DFT results

Formula; Space group; Case; Method; Remark; Result
Al2O3 on Al0.25Ga0.75N(0001); -; "Ga atom (bonded to 1 O at 1.84 Å and 3 N at 1.93 to 1.95 Å; 1.1 Å into the Al0.25Ga0.75N from the interface at the Ga face (0001) of Al0.25Ga0.75N) in a stack"; r²SCAN ΔSCF on HSE06 geometries; "atoms' shifts narrowly missed their lab check; one small model of the interface; the glass has partly ordered"; Ga 2p core-electron binding energy shift (ΔCEBE), with the Al0.25Ga0.75N interior average set to zero 0.21 eV
LuMo6S8; R-3; geometry optimized at the r²SCAN level; PBEsol + Boltzmann transport with a constant relaxation time; "the same calculation in r2SCAN missed its lab check on Hall coefficients for a constant mean free path; so anisotropic that a polycrystal's value can lie far from the mean"; "ordinary R_H at 295 K (H ∥ a, low-field limit, negative if electron-like) 12.9 ×10⁻¹⁰ m³/C; normal Hall coefficient at 295 K in a weak magnetic field parallel to c (negative for n-type conduction) 56.4 ×10⁻¹⁰ m³/C; directional mean of the ordinary Hall coefficient for ω_cτ ≪ 1 at 295 K (R_H < 0 for electrons) 27.4 ×10⁻¹⁰ m³/C"
the reaction (Cp)* → cyclo[CCHCHCHCH]* + H* on Al-terminated RuAl(100); -; -; rev-vdW-DF2; this method missed its lab check; activation energy (E_a) relative to the adsorbed reactant state 1.64 eV
gaseous Co(NMe2)2; -; name: bis(dimethylamido)cobalt; B2GP-PLYP-D3(BJ)//ωB97X-D3(BJ); "not checked against measurements; spin-contaminated"; AEA 1.00 eV
gaseous MoCl(PMe3)⁺; -; quintet, cation of: chloro(trimethylphosphine)molybdenum; ωB97X-D3(BJ); -; zero-point vibrational energy (ZPVE) 3.176 eV
polar orthorhombic (Pca21) ZrO2 with La on 12.5% of the cation sites and F on 6.25% of the anion sites; -; stress-free, one quasi-random Zr28La4O60F4 cell, single domain, axis 1 the long one and 3 along the polarization as counted from fluorite; LDA; not checked against measurements; "stiffness coefficient C11 336 GPa; stiffness coefficient C22 347 GPa; stiffness coefficient C33 358 GPa; stiffness coefficient C23 140 GPa; stiffness coefficient C13 128 GPa; stiffness coefficient C12 143 GPa"
gas-phase ligand exchange MoHCp(CO)3 + AlH3 → MoH2(CO)3 + AlH2Cp; -; -; transition-state theory with Eckart tunneling on PW6B95-D3(BJ)//ωB97X-D3(BJ); "not checked against measurements; in ωB97M-V at 300 °C it's limited by the products' separation, so only an upper bound; a species has a lower, rearranged form"; "log10 of the high-pressure-limit rate constant (cm³ molecule⁻¹ s⁻¹) at 100 °C -39.6; log10 of the high-pressure-limit rate constant (cm³ molecule⁻¹ s⁻¹) at 200 °C -32.6; log10 of the high-pressure-limit rate constant (cm³ molecule⁻¹ s⁻¹) at 300 °C -28.1; log10 of the high-pressure-limit rate constant (cm³ molecule⁻¹ s⁻¹) at 400 °C -24.9"
polar orthorhombic (Pca21) Hf0.5Zr0.5O2 with Ti on 6.25% of the cation sites; -; clamped to the polar phase's (111) plane at 0% biaxial strain, in its own lowest orientation, one quasi-random Hf15Zr15Ti2O64 cell; PBEsol; not checked against measurements; "minimum pseudocubic lattice parameter 5.013 Å; intermediate pseudocubic lattice parameter 5.039 Å; length of the longest pseudocubic cell edge 5.235 Å"
zinc-blende BP; F-43m; S on P's site, charge +1, no free-carrier scattering; HSE06 (partly with r²SCAN force constants) + T-matrix and Boltzmann transport; the same calculation in r2SCAN missed its lab check on dopants that give free carriers; threshold defect concentration (10% decrease in lattice thermal conductivity κ_lat, 300 K) 2.4e+20 cm^-3
the gas-phase dissociation Rh(OH)2 → Rh(OH) + OH; -; -; PBE0-D3(BJ)//ωB97X-D3(BJ); not checked against measurements; BDE(0 K) 3.31 eV
clean GaAs(001)-c(4×4)β; -; reaction 2 As (top layer) → As2(g) + a dimer vacancy (desorption of a group V dimer) at the two atoms of one dimer (bare As and bare As), the dimer is the middle one of its block, 1.28 nm² cell; r²SCAN+rVV10; "not checked against measurements; for the first to leave a perfect terrace"; ΔE to the non-interacting products (reaction energy) 4.65 eV
aqueous conversion of [Cd(C2O4)(H2O)4] (octahedral, singlet, ligand bound by 2 carboxyl O) to [Cd(C2O4)(H2O)3] (trigonal bipyramidal, singlet, ligand bound by 2 carboxyl O); -; "balanced by liquid water; ligand, in any protonation state: oxalate"; ωB97M-V/SMD//B3LYP-D4 with no outer waters; not checked against measurements; standard Gibbs free energy change at 25 °C 5.8 kJ/mol
thermal ALD of Ru on Ru(10-15) from Ru(CH2CHCHCH2)(PhEt), then H2O; -; doses: 10 Pa for 2 s then 100 Pa for 10 s, with 5 s purges, PhEt: ethylbenzene; a mean-field microkinetic model on RPBE//rev-vdW-DF2 (worse than guessing on published processes); "this model missed its lab check; every site acts as a step edge in the model; the precursor already loosens a ligand as it lands; the model has no sink for the precursor's carbon, so any that stays limits growth; no growth of Ru; that may be false, as this functional puts deposition too far uphill"; net areal density of Ru atoms added per cycle at 100 °C 0.00 atoms/nm²
hydroxylated (-111) surface of monoclinic HfO2 with 2.3 terminal and 2.3 bridging OH groups per nm²; -; "Hf atom (in C6H17HfN2; bonded to H and 2 N, and to 2 O of the surface) of the adsorbed product of the step O-Hf(NEtMe)3* → O-HfH(NEtMe)2* + MeN=CHMe (earlier: Hf(NEtMe)4 binds at O-H and loses NEtMe as HNEtMe), surface concentration Γ = 0.76 nm⁻²"; r²SCAN+rVV10; the product may have lower forms; "hafnium–hydrogen bond length 1.95 Å; min. Hf-N bond distance 2.06 Å; length of the longest hafnium–nitrogen bond 2.17 Å; length of the shortest bond from hafnium to surface oxygen 1.90 Å; max. Hf-O bond length (adsorbate-substrate) 2.14 Å; vertical offset Δz from the highest non-H atom of the pre-adsorption surface 0.7 Å"
CHC adlayer on the Si-terminated RhSi(011) surface (MnP-type structure, axes b < a < c); -; slab area 1.58 × 10⁻¹⁴ cm² per cell; r²SCAN+rVV10//rev-vdW-DF2; "not checked against measurements; the surface itself rearranges; lies above a mixture of thinner and denser layers in rev-vdW-DF2"; "adsorbate formation energy averaged over the layer, 5.1 nm⁻², with chemical potentials set by CH4(g) and H2(g) 4.02 eV; adsorbate formation energy averaged over the layer, 7.6 nm⁻², with chemical potentials set by CH4(g) and H2(g) 4.21 eV"
tantalum nitride; Fm-3m; tensile axis ∥ [110], all other σ_ij = 0; PBEsol; in r2SCAN the structure is unstable, or nearly so, even before it's strained; "true axial stress σ_t under 1% tensile strain 1.99 GPa; true axial stress σ_t under 2.5% tensile strain 5.36 GPa; true axial stress σ_t under 5% tensile strain 9.75 GPa; true axial stress σ_t under 6.2% tensile strain 11.7 GPa; true axial stress σ_t under 6.9% tensile strain 12.2 GPa; true axial stress σ_t under 7.2% tensile strain 12.4 GPa"
a-InGaZnO4 (low density, 5.53 g/cc); -; "O atom (bonded to 3 In and 1 Zn; 2.76 Å from the defect) at an O vacancy (charge 0; the missing O was bonded to 3 In; nearest metals In at 1.8 Å, In at 2.3 Å, In at 2.3 Å, Ga at 3.6 Å and Zn at 3.6 Å)"; LAK on r²SCAN geometries; "such values missed their lab check; a learned potential made the glass"; ¹⁷O C_Q 3.05 MHz
4H-SiC; P63mc; Al on C's site, 4H polytype, hexagonal (h) C site, charge +1, 2 unpaired electrons; PBEsol; "its small supercell probably lowers the symmetry; from a small supercell, whose images affect the defect strongly; sensitive to a small gap between the defect's levels"; "bond-stretching force constant k between Al and its nearest Si neighbor 14.8 eV/Å²; Al–Si stretching force constant for the 2nd to 3rd nearest Si atoms 11.1 eV/Å²; bond-stretching force constant k between Al and its 4th closest Si atom 11.9 eV/Å²"
Ca2Cu6P5; I4/mmm; r2SCAN structure; LAK + Boltzmann transport with a constant mean free path; the same calculation in r2SCAN missed its lab check; "ordinary R_H at 295 K (H ∥ a, low-field limit, negative if electron-like) 15.8 ×10⁻¹⁰ m³/C; normal Hall coefficient at 295 K in a weak magnetic field parallel to c (negative for n-type conduction) 7.37 ×10⁻¹⁰ m³/C; directional mean of the ordinary Hall coefficient for ω_cτ ≪ 1 at 295 K (R_H < 0 for electrons) 13.0 ×10⁻¹⁰ m³/C"
wurtzite-type Al0.75Sc0.25N with yttrium substituted on 16.7% of the cation sites; -; film orientation (0001), biaxial strain 0%, one Al28Sc12Y8N48 SQS, switching path: uniform, via layered hexagonal; PBEsol; not checked against measurements; "energy barrier for polarization reversal 191.7 meV per formula unit; reaction energy of polarization switching, E_final − E_initial, without dopant rearrangement -1.5 meV per formula unit"
Ru(CH2C(CH)CH2)(CO)3 adsorbed on Ru/Si-terminated CsCl-type RuSi(110); -; -; optB88-vdW//rev-vdW-DF2; the same calculation in rev-vdW-DF2 missed its lab check; formation energy (reference phases: Ru(s), CH4(g), H2O(g), H2(g)) 8.33 eV
ZrNi2Si2; I4/mmm; -; RPBE; not checked against measurements; "spin-summed Fermi surface area 30.8 Å⁻²; average carrier speed at the Fermi level 5.17 ×10⁵ m/s; density of states at the Fermi level 0.567 states/(eV atom)"
freestanding (100)-oriented antipolar Pbca ZrO2 thin film with a thickness of 6 cation layers; -; Miller indices referred to a 10.1 × 5.3 × 5.1 Å cell, NH substituted for O, 2 per 27 Å² surface cell on each side; r²SCAN+rVV10; not checked against measurements; "percentage change from bulk in the separation of cation layers 1 and 2 (labelled from the surface inwards, mean of upper and lower faces) -5.6 %; percentage change from bulk in the separation of cation layers 2 and 3 (labelled from the surface inwards, mean of upper and lower faces) -0.3 %; percentage change from bulk in the separation of cation layers 3 and 4 (labelled from the surface inwards, mean of upper and lower faces) -0.2 %"
product complex of the gas-phase protolysis Al(N(CH3)2)3 + CH3OH → Al(N(CH3)2)2(CH3O) + HN(CH3)2; -; singlet spin state; ωB97X-D3(BJ); -; "hydrogen–nitrogen distance for the bond that the reaction forms 1.02 Å; hydrogen-nitrogen bond order from Mayer analysis for the bond that the reaction forms 0.94"